Calculated properties

When Zn substituting for Pt (next to 8 Al, 2 Cu and 1 Pt) in Pt2NiCuAl6 (Cm) (1 in 6) is calculated with r²SCAN, the a-axis length is 12.35 Å, the cell length b is 4.165 Å, the lattice parameter c is 7.225 Å, the average nearest-neighbor distance at the 11-coordinate dopant site is 2.671 Å and the relative variation of the volume per atom is 0.033 %.
When UFe₂P₂ (I4/mmm, no. 139) is calculated with PBEsol, the a-axis length is 3.758 Å, the lattice parameter c is 9.212 Å, the D_calc is 10.51 g cm⁻³, the average distance from each atom to its closest neighbor is 2.347 Å and the mean nearest-neighbour (NN) distance of uranium for a coordination number of 16 is 2.931 Å.
When Ba₃In₂Bi₄ (C2/m, no. 12) is calculated with r²SCAN, the a-axis length is 18.01 Å, the cell length b is 4.911 Å, the lattice parameter c is 8.407 Å, the D_calc is 6.966 g cm⁻³, the average distance from each atom to its closest neighbor is 3.203 Å and the angle β between the conventional lattice vectors a and c is 108.7 deg.
When the Mn_{Sc} defect in LaSc₂In₃ (P4/mmm, no. 123) (1 out of 8) is calculated with PBEsol, the a-axis length is 3.557 Å, the lattice parameter c is 11.22 Å, the average nearest-neighbor distance at the 14-coordinate dopant site is 3.205 Å and the relative variation of the volume per atom is -1.665 %.
When the S_{O} defect (site 3 of 3) in LiLaC₂O₆ (C2/c, no. 15) (1 out of 24) is calculated with HSE06, the a-axis length is 10.35 Å, the cell length b is 7.957 Å, the lattice parameter c is 7.075 Å, the ⟨dNN⟩ at the dopant site is 1.712 Å and the relative variation of the volume per atom is 3.896 %.
We ran HSE06 on the Si_{Sn} defect in MgSnF₆ (R-3, no. 148) (1 out of 4) and found that its a-axis length is 5.349 Å, its lattice parameter c is 13.41 Å, its average nearest-neighbor distance at the 6-coordinate dopant site is 1.705 Å and its relative variation of the volume per atom is -5.013 %.
We ran PBEsol on CoCuAl₃ (R3m, no. 160) and found that its a-axis length is 2.740 Å and its lattice parameter c is 31.38 Å.
We ran r²SCAN on the Zn_{Ca} defect in LiCa₃SbO₆ (R-3c, no. 167) (1 out of 12) and found that its a-axis length is 9.390 Å, its lattice parameter c is 10.85 Å, its average nearest-neighbor distance at the 6-coordinate dopant site is 2.375 Å and its relative variation of the volume per atom is 0.503 %.